Calculated properties

At the r2SCAN+rVV10 level, La2NiSb in Pnma shows an E_f of -0.91 eV per atom.
According to r2SCAN+rVV10, CsErSnI6 in P312 has an E_f of -1.26 eV per atom.
At the r2SCAN level, triclinic FeCo7Ni4 in No. 2 shows an E_f of -0.01 eV per atom.
At the r2SCAN level, ZrRhSi in Pnma shows an E_f of -1.16 eV per atom.
According to r2SCAN, orthorhombic La3NiAu3 in No. 44 has an E_f of -0.75 eV per atom.
According to r2SCAN, tetragonal Nb5Si2P in No. 140 has an E_f of -0.77 eV per atom.
At the r2SCAN level, rhombohedral CdZnIn4O8 in No. 160 shows an E_f of -1.69 eV per atom.
According to r2SCAN, tetragonal Mn12P5 in No. 87 has an E_f of -0.43 eV per atom.
According to r2SCAN, tetragonal PdInTeO6 in No. 102 has an E_f of -1.07 eV per atom.
At the r2SCAN+U level, trigonal RbLiUBr6 in No. 163 shows an E_f of -1.75 eV per atom.
According to r2SCAN+rVV10, La2Se3 in Pnma has an E_f of -2.36 eV per atom. As measured, La2Se3 (I-43d) has a formation enthalpy of -933.5 kJ/mol.
At the r2SCAN+rVV10 level, Cs3Sn2I5Cl2 in I4/mmm shows an E_f of -1.31 eV per atom.
At the r2SCAN level, LaNi4Rh in Cmmm shows an E_f of -0.29 eV per atom.
At the r2SCAN+rVV10 level, tetragonal Na2Ni(NH3)2(NH2)4 in No. 87 shows an E_f of -0.37 eV per atom.
According to r2SCAN, monoclinic Pt3Bi2S2 in No. 12 has an E_f of -0.36 eV per atom.
At the r2SCAN level, tetragonal HfRh2Zn in No. 123 shows an E_f of -0.88 eV per atom.
According to r2SCAN, hexagonal Ti2PdPtIn2 in No. 187 has an E_f of -0.58 eV per atom.
At the r2SCAN+rVV10 level, monoclinic Li3La2NpSe6 in No. 12 shows an E_f of -1.87 eV per atom.
According to r2SCAN, orthorhombic Mg2NiCuGa4 in No. 38 has an E_f of -0.27 eV per atom.
At the r2SCAN level, orthorhombic YNi3B in No. 74 shows an E_f of -0.46 eV per atom.
According to r2SCAN+rVV10, RaPb2As2 in R-3m has an E_f of -0.63 eV per atom.
According to r2SCAN, cubic BaAg4Sn in No. 216 has an E_f of -0.20 eV per atom.
At the r2SCAN+rVV10 level, Sr10Bi4O3 in I4/mmm shows an E_f of -1.71 eV per atom.
At the r2SCAN+rVV10 level, tetragonal Ba4AgZn in No. 123 shows an E_f of -0.15 eV per atom.